{"compound": "RuIrNi₂Al₄", "space_group": "R3̄m", "system": "(112̄0)-oriented surface, film thickness 6.2 Å", "method": "MACE-MPA-0 (machine-learned potential)", "surface formation energy [J/m²]": 1.68}
{"compound": "cobalt (Co)", "space_group": "Fm3̄m", "system": "(1 1 0)-oriented surface, film thickness 11.0 Å", "measured": "Co (Fm-3m): mean surface energy = 1.95 J/m² (solid-vapour, near melting point)", "method": "GGA-PBEsol", "surface formation energy [J/m²]": 2.90}
{"compound": "Ti₄C₂PSe", "space_group": "P6̄m2", "system": "(112̄0)-oriented surface, film thickness 4.8 Å", "method": "GGA-PBEsol", "surface formation energy [J/m²]": 2.40}
{"compound": "Sr₂Mn₃As₂O₂", "space_group": "I4/mmm", "system": "(1 0 0)-oriented surface, film thickness 5.8 Å", "method": "HSE06", "remark": "doubtful: it includes the strain energy of another functional's geometry", "surface formation energy [J/m²]": 0.98}
{"compound": "UOs₂", "space_group": "P6₃/mmc", "system": "(101̄0)-oriented surface, film thickness 4.7 Å", "method": "MACE-MPA-0 (machine-learned potential)", "surface formation energy [J/m²]": 2.29}
{"compound": "InAl₃P₂As₂", "space_group": "Cm", "system": "(0 1 0)-oriented surface, film thickness 4.0 Å", "method": "GGA-PBEsol", "surface formation energy [J/m²]": 0.67}
{"compound": "WRu₂Zn", "space_group": "P4/mmm", "system": "(1 1 0)-oriented surface, film thickness 8.6 Å", "method": "vdW-DF3-opt1", "remark": "doubtful: it includes the strain energy of another functional's geometry", "surface formation energy [J/m²]": 2.62}
{"compound": "HfTi₅In₆", "space_group": "Immm", "system": "(0 0 1)-oriented surface, film thickness 12.6 Å", "method": "r²SCAN", "surface formation energy [J/m²]": 1.35}
{"compound": "Hf₅In₂", "space_group": "C2/m", "system": "(1 0 0)-oriented surface, film thickness 12.6 Å", "method": "HSE12s", "remark": "doubtful: it includes the strain energy of another functional's geometry", "surface formation energy [J/m²]": 2.02}
{"compound": "GaAl2AsSb2", "space_group": "Cm", "system": "(010) surface, 6.4 Å film", "method": "GGA-PBEsol", "surface formation energy [J/m²]": 0.67}
{"compound": "Ni3Ti-type ZrPt₃", "system": "(0001)-oriented surface, film thickness 11.5 Å", "method": "SG4", "remark": "doubtful: it includes the strain energy of another functional's geometry", "surface formation energy [J/m²]": 2.22}
{"compound": "YPt₂GaSi", "space_group": "P4/nmm", "system": "(1 0 0)-oriented surface, film thickness 6.2 Å", "method": "r²SCAN", "surface formation energy [J/m²]": 1.43}
{"compound": "Be2Zr", "space_group": "P6/mmm", "system": "(10-11) surface, 9.2 Å film", "method": "PET-OMAD-S (machine-learned potential)", "remark": "doubtful: the cells may differ in a second way, such as a distortion that only some of them made, so their differences needn't come from the stated change", "surface formation energy [J/m²]": 1.63}
{"compound": "LaYPt2", "space_group": "Amm2", "system": "(110) surface, 10.2 Å film", "method": "GGA-PBEsol", "surface formation energy [J/m²]": 1.06}
{"compound": "W₈Cr", "space_group": "I4/mmm", "system": "(1 1 0)-oriented surface, film thickness 13.2 Å", "method": "optB86b-vdW", "remark": "doubtful: it includes the strain energy of another functional's geometry", "surface formation energy [J/m²]": 3.59}
{"compound": "BaCdOPo", "space_group": "P63mc", "system": "(11-20) surface, 11.1 Å film", "method": "PET-MAD-S 1.6 (machine-learned potential)", "surface formation energy [J/m²]": 0.39}
{"compound": "CaMgAuAl", "space_group": "C2/m", "system": "(1 1 0)-oriented surface, film thickness 8.1 Å", "method": "HSE06", "remark": "doubtful: it includes the strain energy of another functional's geometry", "surface formation energy [J/m²]": 1.06}
{"compound": "β-RbCrCl3", "space_group": "C2/m", "system": "(100) surface, 12.0 Å film", "method": "HSE06", "remark": "not the ground state", "surface formation energy [J/m²]": 0.11}
{"compound": "CaAu₃Sn₃", "space_group": "P2₁/m", "system": "(0 1 0)-oriented surface, film thickness 9.4 Å", "method": "HSE06", "remark": "doubtful: it includes the strain energy of another functional's geometry", "surface formation energy [J/m²]": 0.61}
{"compound": "CaScBi₂", "space_group": "R3̄m", "system": "(112̄0)-oriented surface, film thickness 12.7 Å", "method": "GGA-PBEsol", "surface formation energy [J/m²]": 0.69}
{"compound": "PbCd₄Te₅", "space_group": "Imm2", "system": "(1 0 0)-oriented surface, film thickness 4.6 Å", "method": "GGA-PBEsol", "surface formation energy [J/m²]": 0.21}
{"compound": "zinc diphosphide (ZnP₂)", "space_group": "Pna2₁", "system": "(0 1 0)-oriented surface, film thickness 5.1 Å", "method": "GGA-PBEsol", "surface formation energy [J/m²]": 1.00}
{"compound": "stannite-type Cu₂HgSiTe₄", "system": "(1 0 0)-oriented surface, film thickness 6.1 Å", "method": "LDA", "remark": "doubtful: it includes the strain energy of another functional's geometry", "surface formation energy [J/m²]": 0.70}
{"compound": "BaInTeO6", "space_group": "P312", "system": "(11-20) surface, 5.5 Å film", "method": "MS0", "remark": "doubtful: it includes the strain energy of another functional's geometry", "surface formation energy [J/m²]": 0.89}
{"compound": "Ag₂HgGeSe₄", "space_group": "I4̄2m", "system": "(1 0 0)-oriented surface, film thickness 14.7 Å", "method": "optPBE-vdW", "remark": "doubtful: it includes the strain energy of another functional's geometry", "surface formation energy [J/m²]": 0.45}
{"compound": "Ga2PSb", "space_group": "C2/m", "system": "(010) surface, 7.3 Å film", "method": "HISS", "remark": "doubtful: it includes the strain energy of another functional's geometry", "surface formation energy [J/m²]": 0.53}
{"compound": "Pt₂Pd₅", "space_group": "C2/m", "system": "(0 0 1)-oriented surface, film thickness 6.1 Å", "method": "r²SCAN+SOC", "remark": "doubtful: it includes the strain energy of another functional's geometry", "surface formation energy [J/m²]": 1.83}
{"compound": "BaAsF", "space_group": "Cmcm", "system": "(1 0 0)-oriented surface, film thickness 8.9 Å", "method": "GGA-PBEsol", "surface formation energy [J/m²]": 0.70}
{"compound": "TiNbRu₂", "space_group": "P4/mmm", "system": "(1 1 0)-oriented surface, film thickness 4.3 Å", "method": "GAM", "remark": "doubtful: it includes the strain energy of another functional's geometry", "surface formation energy [J/m²]": 2.57}
{"compound": "manganese antimonate (MnSb₂O₆)", "space_group": "P3̄1m", "system": "(112̄0)-oriented surface, film thickness 10.4 Å", "method": "SevenNet-l3i5 (machine-learned potential)", "surface formation energy [J/m²]": 1.18}
{"compound": "PdNi₂Au₃Sn₆", "space_group": "P3̄m1", "system": "(101̄0)-oriented surface, film thickness 3.6 Å", "method": "GGA-PBEsol", "surface formation energy [J/m²]": 0.89}
{"compound": "Ti₃WNi₂", "space_group": "P4/mmm", "system": "(1 1 0)-oriented surface, film thickness 8.7 Å", "method": "EAM (force field)", "surface formation energy [J/m²]": 1.75}